ordered Ba0.5Ca0.5HfO3 (Imm2); hybrid DFT (HSE06); lattice constant a: 5.837 Å; lattice constant b: 8.139 Å; lattice constant c: 5.786 Å
RbUO3 (Pm-3m), Cs substituting for Rb, 1 in 8; TASK; net spin moment of the cell: 7.999 μB; largest spin moment on one atom: 1.154 μB
Ga5NPAs3 (Cm); DFT (PBEsol); bulk modulus: 83 GPa
CsLiCdSe2 (I-4m2); DFT-LDA; calculated band gap: 1.52 eV
Co2NiCu3Al6 (Cm), Pd substituting for Cu (site 2 of 3), 1 in 9; AM05 (remark: doubtful); net spin moment of the cell: 0.192 μB; largest spin moment on one atom: 0.037 μB
MgZn6Ga2 (010) surface (Immm), 14.9 Å thick film; DFT (PBEsol); work function: 4.33 eV
HfAgZn (P-62m), neutral Ag vacancy (next to 2 Ag, 6 Hf and 3 Zn), supercell size: 27 atoms; DFT (PBEsol); density of states within about 0.4 eV of the Fermi level: 0.622 states/eV per atom
GaAl2N2P (11-20) surface (P3m1), 8.3 Å thick film; hybrid DFT (HSE06); calculated band gap: 1.36 eV
Ti4AgC3 (P63/mmc); MS-B86bl; density of states within about 0.4 eV of the Fermi level: 0.431 states/eV per atom
CaPbTi2O6 (P4mm), neutral Ca-on-Ti antisite (site 2 of 2), 40-atom cell; DFT (r2SCAN) (remark: doubtful); net spin moment of the cell: 0.213 μB; largest spin moment on one atom: 0.060 μB
MnVSb2O8 (Cmmm), (100) surface, 9.7 Å film; hybrid DFT (HSE06); net moment: 0.28 μB per atom
WCr2, (001)-oriented slab, thickness ~13 Å, Mn replacing the outermost Cr atoms; DFT (r2SCAN); calculated band gap: 0.00 eV
In2TeSe (R-3m), neutral Se-on-Te antisite, 28-atom cell, from the pure elements; DFT-LDA (remark: doubtful: it includes the strain energy of another functional's geometry); defect formation energy: -0.19 eV
BaVS3 (Cmc21), (110) surface, 11.5 Å film; DFT (r2SCAN) (remark: doubtful: this method may have relaxed the cell to another structure than the given one); net moment: 0.20 μB per atom
MgHg5SeTe5 (Cm), Tl on the Hg site (site 4 of 5), 20% Tl doping; DFT (PBEsol); calculated gap between filled and empty levels: 0.000 eV
Ge2SbS3 (P21/m); rVV10; volume: 25.1 Å³ per atom
Cs2HgClBr3 (100) surface (Immm), 13.6 Å thick film; BEEF-vdW; electron affinity: 4.28 eV
La2PTe (R3m), neutral Te-on-P antisite, 28-atom cell; DFT (r2SCAN); density of states within about 0.4 eV of the Fermi level: 0.491 states/eV per atom
Ta2W4PS9Se2 (P1), near pair; DFT (r2SCAN) (remark: doubtful: it includes the strain energy of another functional's geometry); interaction energy of the pair (negative for attraction): -0.977 eV
ScNi4Au (F-43m); DFT (r2SCAN); bulk modulus: 183 GPa
BaSe3 (Cmcm); hybrid DFT (HSE06); lattice constant a: 8.538 Å; lattice constant b: 10.79 Å; lattice constant c: 5.989 Å; density: 4.503 g/cm³; mean distance to the nearest neighbour: 2.585 Å; shortest distance between two atoms: 2.353 Å [experiment: BaSe3 (BaS3 type, P-421m): density 5.52 g/cm³ (X-ray powder diffraction)]
Au3In3Sn (11-20) surface (R-3), 8.2 Å thick film; DFT (r2SCAN); work function: 4.27 eV
YIn2SnSe4 (P2/m), neutral Sn on the In site (site 1 of 2), supercell size: 32 atoms; WC; density of states within about 0.4 eV of the Fermi level: 0.276 states/eV per atom
ordered W0.75Mo0.25Ge0.5Si1.5 (Pm), neutral Si vacancy (next to 1 Mo, 5 Si and 4 W), 24-site supercell, all Δμ = 0 relative to the elemental phases; DFT (PBEsol); defect formation energy: 3.02 eV